DFT results

According to r2SCAN+rVV10, rhombohedral TlYTe2 in No. 166 has a lowest optical vibration at Γ of 46 cm⁻¹ and a highest vibration at Γ, with the longitudinal shift of 195 cm⁻¹.
At the HSE06 level, monoclinic ZnWO4 shows a net moment of 0.00 μB per atom.
According to HSE06, rhombohedral AcZn3N3 in No. 167 has a calculated least direct gap of 2.39 eV, a density of 6.67 g/cm³ and an energy above competing phases of 122 meV/atom.
According to r²SCAN, PbLuCuSe2S in Pnma has a net moment of 0.00 μB per atom.
According to Boltzmann equation in PET-MAD, on a structure that the potential relaxed and DFT didn't, orthorhombic Hg2CdTe2Br2 in No. 24 (temperature: 300) has a share of the lattice thermal conductivity that is tunnelling between modes at 300 K by the Boltzmann equation in a learned potential of 31 %, a share of the heat-carrying phonons' scattering that is by four-phonon collisions at 300 K by the Boltzmann equation in a learned potential of 24 % and a free path beyond which half of the heat is carried at 300 K by the Boltzmann equation in a learned potential of 15.1 nm.
At the PBE, from the Fermi surface level, tetragonal MgIrAl2 in No. 136 shows a mean plasma frequency of 1.92 eV.
At the r2SCAN+rVV10 level, trigonal La2PI2 in No. 164 shows an exfoliation energy of 13.3 meV/Å².
At the HSE06 level, triclinic K2(ClF4)(HF2) in No. 2 shows a calculated least direct gap of 6.14 eV, a density of 2.14 g/cm³ and an energy above competing phases of 2 meV/atom.
According to PBEsol, trigonal ZrVO3(PO4) in No. 147 has a volume of 17.6 Å³ per atom.
According to r²SCAN, hexagonal Ni3ZnGa2 in No. 191 has an energy of formation of -0.29 eV per atom.
At the r2SCAN+rVV10 level, rhombohedral Rb2AgSbI6 in No. 148 shows a mean electron mass of 0.32 electron masses.
At the r²SCAN level, cubic PaAu2In in No. 225 shows a cohesive energy of 4.38 eV/atom.